compound & system & theory & remark & direct non-radiative multiphonon capture cross-section for electrons at 300 K, defect initially in charge state 0 [cm²] & direct non-radiative multiphonon capture cross-section for electrons at 150 K, defect initially in charge state 0 [cm²] & direct non-radiative multiphonon capture cross-section for electrons at 450 K, defect initially in charge state 0 [cm²] & direct multiphonon rate coefficient for electron capture at T = 300 K into the defect with initial charge q = 0 [cm³/s] & thermal activation energy of σ$_n$ near 300 K, electron capture at q = 0 [eV] \\
\hline
B4 zinc monoxide & oxygen-site nitrogen complexed with a vacancy on the zinc sublattice (N$_{\mathrm{O}}$–V$_{\mathrm{Zn}}$), net magnetization 1 μB (q = 0), 2 μB (q = -1), metastable geometry for q = 0 & HSE06 + one-dimensional multiphonon theory & one charge is never the lowest (negative U); may be a broken-symmetry spin state; the carrier's state changes on the way, so the curve is extrapolated; from an extrapolated curve; such values missed their lab check badly, and real capture can be far faster & 3.2e-19 & 5.1e-20 & 1.2e-18 & 7.5e-12 & 0.08 \\